Simulation summary

At the PBE level, a neutral Hf-on-Ti antisite in HfTi2N3 (space group Immm) (30-atom cell, from the pure elements) shows a formation energy of 0.06 eV.
At the PBE level, a neutral Rh vacancy in RuRhAl2 (space group P4/mmm) (32-atom cell, from the pure elements) (remark: doubtful: it includes the strain energy of another functional's geometry) shows a formation energy of 2.24 eV.
At the r²SCAN+rVV10 level, a neutral Pb vacancy (site 4 of 5) in Pb5HfTi4O15 (space group Cm) (25-atom cell, from the pure elements) (remark: doubtful: it includes the strain energy of another functional's geometry) shows a formation energy of 5.86 eV.
At the PBE level, a neutral Al-on-P antisite in cubic AlP (54-atom supercell, P-rich conditions) shows a formation energy of 5.52 eV.
At the r2SCAN level, a neutral missing Mo atom in MoPO5 (space group No. 85) (relative to the pure elements, supercell of 28 atoms) (remark: doubtful: it includes the strain energy of another functional's geometry) shows a formation energy of 11.14 eV.
At the r2SCAN level, a neutral Cu-on-Al antisite in Ti2CuAl (space group P4/mmm) (32-atom cell, from the pure elements) (remark: doubtful: it includes the strain energy of another functional's geometry) shows a formation energy of 0.84 eV.
At the MACE-MPA-0 (machine-learned potential) level, a neutral Mg-on-Zn antisite (site 1 of 2) in MgZn3O4 (space group No. 121) (relative to the pure elements, supercell of 32 atoms) shows a formation energy of -2.38 eV.
According to PBEsol, a neutral Cr-on-Mo antisite in MoCr2Si6 (space group No. 21) (relative to the pure elements, supercell of 36 atoms) has a formation energy of 0.24 eV.